clean (0001) surface of ruthenium, reaction HfCp(NMe2)3 → Hf(C5H5)(NMe2)2* + NMe2* (HfCp(NMe2)3 = (cyclopentadienyl)tris(dimethylamido)hafnium) at a full inhibitor layer of 1-hexyne (bound by BuCCH → C6H9* + ½ H2; 6.3 per nm²), less one molecule per cell,, 1.57 nm² cell, gas at 10 Pa by transition-state theory on r2SCAN+rVV10 (remark: not checked against measurements; a structure isn't fully relaxed; a surface atom is drawn up, over an unknown barrier; from a constrained structure, not a true saddle; with estimated vibrations) → log10 of the prefactor of the reaction from the adsorbed state in s⁻¹ (250 °C) 8.4, log10 of the rate constant of the reaction from the adsorbed state in s⁻¹ (250 °C) -56.6
clean (110) surface of tantalum, reaction aniline → NHPh* + H* (by N-H scission), 1.23 nm² cell, gas at 10 Pa by transition-state theory on r2SCAN+rVV10 (remark: this method missed its lab check on sticking probabilities; with estimated vibrations) → log10 of the prefactor of the reaction from the adsorbed state in s⁻¹ (250 °C) 13.0, log10 of the rate constant of the reaction from the adsorbed state in s⁻¹ (250 °C) 7.1
bare W(110), reaction [CH3S]* + Mo(CO)6 → [CH3S]Mo(CO)5* + CO at a full inhibitor layer of methanethiol (bound by MeSH → CH3S* + ½ H2; 8.1 per nm²), less one molecule per cell,, 1.48 nm² cell, gas at 10 Pa by transition-state theory on r2SCAN+rVV10 (remark: not checked against measurements; a higher saddle may lie on the way; an unconfirmed saddle; the reference layer relaxed to a lower form; with estimated vibrations) → log10 of the prefactor of the reaction from the adsorbed state in s⁻¹ (250 °C) 10.0
amorphous HfO2 surface with an OH density of 6.7 nm⁻², reaction O-H* + Hf(MeCp)2Me(OMe) → O-Hf(MeCp)2Me* + MeOH (Hf(MeCp)2Me(OMe) = methoxo(methyl)bis(methylcyclopentadienyl)hafnium) at a full inhibitor layer of acetylacetone (enol) (bound by Hacac + OH* → C5H7O2* + H2O; 3.3 per nm²), less one molecule per cell,, 1.19 nm² cell, gas at 10 Pa by transition-state theory on r2SCAN+rVV10 (remark: not checked against measurements; a spectator ligand has slipped on or left its metal; one patch of a glass that a learned potential made; with estimated vibrations) → log10 of the prefactor of the reaction from the adsorbed state in s⁻¹ (250 °C) 10.8, log10 of the rate constant of the reaction from the adsorbed state in s⁻¹ (250 °C) -10.7